Calculations on Np_i⁰ in NpAs2 (space group P4/nmm, no. 129) (24-atom cell) with LDA yield a N(E) within ~0.4 eV of EF of 1.968 states/eV per atom, a near-EF spin polarization of 57.59 % and a maximum site-projected spin moment of 3.063 Bohr magnetons.

With PBEsol, we obtain for a SrCuZn2Ga(010) slab (space group Imm2, no. 44) (8.5 Å film) a work function Φ of 3.55 eV.

With BEEF-vdW, we obtain for Ta4Ti2SnPb (space group C2, no. 5) a N(E) within ~0.4 eV of EF of 1.153 states/eV per atom.

With PBEsol, we obtain for V_Ru⁰ in Cr2Ru (space group Fd-3m, no. 227) (24-atom cell, Cr-rich) a formation enthalpy of 4.14 eV.

With MACE-MPA-0 (machine-learned potential), we obtain for CoAu3Al6 (space group P3m1, no. 156) an E_form of -0.41 eV/atom.

Calculations on B_i⁰ in VS (space group P-6m2, no. 187) (36-atom cell) with r2SCAN-L yield a N(E) within ~0.4 eV of EF of 0.744 states/eV per atom.

With r2SCAN+rVV10, we obtain for TaRhNi2 (space group Amm2, no. 38) a N(E) within ~0.4 eV of EF of 0.450 states/eV per atom.

Calculations on Br substituting for I in a sheet of La2GeI2 (1 in 14) with LDA (remark: doubtful: it includes the strain energy of another functional's geometry) yield a substitution energy of -0.50 eV.

With PBEsol, we obtain for Ir4CuAlGa2 (space group Amm2, no. 38) an average volume per atom of 13.4 Å³/atom.

Calculations on a HfNb2VC4(100) slab (space group I4/mmm, no. 139) (11.1 Å film) with HSE06 yield a calculated Eg of 0.00 eV.

Calculations on Ba_Bi⁰ in BaAu3Bi3 (space group P63/m, no. 176) (28-atom cell) with HSE06 yield a N(E) within ~0.4 eV of EF of 0.315 states/eV per atom.

With LDA, we obtain for a K2S2O5(010) slab (space group P21/m, no. 11) (9.2 Å film) (remark: doubtful: it includes the strain energy of another functional's geometry) a γ_surf of 0.35 J/m^2.

With AM05, we obtain for a TaNbMoP3(010) slab (space group Cm, no. 8) (6.5 Å film) a work function Φ of 3.99 eV.

With HISS, we obtain for In_Al in BaCaCuAl (space group R3m, no. 160) (1 in 7) a N(E) within ~0.4 eV of EF of 0.727 states/eV per atom.

With MACE-MPA-0 (machine-learned potential), we obtain for MoMnFeGa (space group F-43m) a longitudinal wave speed cL in a polycrystal of 5.876 km s⁻¹, an isotropic aggregate VS of 3.014 km s⁻¹ and a Debye temperature derived from elastic moduli of 426.8 K.

Calculations on a LaY3In2(110) slab (space group Pmc21, no. 26) (9.3 Å film) with r2SCAN yield a N(E) within ~0.2 eV of EF of 0.791 states/eV per atom.

Calculations on a Mg4Pt2GaSi(11-20) slab (space group P-6m2, no. 187) (6.5 Å film) with r2SCAN yield a N(E) within ~0.2 eV of EF of 0.469 states/eV per atom.

With r2SCAN, we obtain for Nb_Ti in TiMo3Si2C6 (space group P3m1, no. 156) (1 in 4) a unit-cell parameter a of 3.160 angstrom, a cell length c of 16.69 angstrom, an average distance from the dopant site to its 4 nearest neighbors of 2.041 angstrom and an atomic volume change ΔΩ/Ω0 of 0.327 %.

With HSE06+D3(BJ), we obtain for Cl_S (site 1 of 4) in TiMo3S4Se4 (space group P3m1, no. 156) (1 in 16) a N(E) within ~0.4 eV of EF of 0.149 states/eV per atom.

With WC, we obtain for Cu_Zn (site 1 of 2) in MgCd3Zn2O6 (space group Pm, no. 6) (1 in 4) (remark: doubtful: it includes the strain energy of another functional's geometry) a substitution energy of 2.75 eV.

With PBEsol, we obtain for CsK2At3 (space group P-3m1, no. 164) a CBM effective mass of 0.26 m0.

With PET-OMat-S (machine-learned potential), we obtain for CoVO4 (space group C2/m, no. 12) (remark: without LO-TO splitting) an ω_max(Γ) of 938 cm-1.

Calculations on Cs2MoOCl5 (space group I4mm, no. 107) with LDA (remark: doubtful: it includes the strain energy of another functional's geometry) yield an E_form of -1.94 eV/atom.

With PBEsol, we obtain for a neutral I vacancy (site 2 of 2) in Na2LaTlI6 (space group R3) (30-atom cell, from the pure elements) a formation enthalpy of 3.25 eV.

With r2SCAN+SOC, we obtain for SrAg6In4 (space group P3) a N(E) within ~0.4 eV of EF of 0.371 states/eV per atom.

Calculations on Sc_Y in YIr2GaSi (space group P4/nmm, no. 129) (1 in 8) with BEEF-vdW yield a N(E) within ~0.4 eV of EF of 0.445 states/eV per atom.

Calculations on famatinite-type In0.25Ga0.75P with PBEsol+D3 yield a calculated largest spacing between adjacent energy levels near the Fermi level of 1.405 eV and a calculated electronic gap between occupied and empty levels of 1.405 eV.

With PBEsol, we obtain for Ag substituting for V (site 3 of 3) in V5S8 (space group C2/m) (1 in 10) (remark: doubtful) a near-EF spin polarization of 13.87 %, a total spin moment ms of the cell of 0.709 Bohr magnetons and a maximum site-projected spin moment of 0.977 Bohr magnetons.

With SCAN+rVV10, we obtain for V_In⁰ (site 2 of 5) in Ag3In5Sn (space group Cm, no. 8) (27-atom cell) a N(E) within ~0.4 eV of EF of 0.396 states/eV per atom.

With rMS-RPBEl, we obtain for ErCuGe (space group P63mc, no. 186) a N(E) within ~0.2 eV of EF of 2.288 states/eV per atom, a near-EF spin polarization of -92.62 % and a maximum site-projected spin moment of 2.705 Bohr magnetons.

With r2SCAN, we obtain for a Nb4Ni(010) slab (space group Fmmm, no. 69) (6.4 Å film) a mean NN distance of 2.690 angstrom, a height difference between the highest and lowest nuclei in the film of 4.459 angstrom and a minimum interatomic distance of 2.476 angstrom.

Calculations on In_Te in KTeOF3 (space group P21, no. 4) (25% In) with PBEsol (remark: doubtful) yield a lattice constant b of 5.026 angstrom, a cell length c of 7.696 angstrom and an atomic volume change ΔΩ/Ω0 of 0.289 %.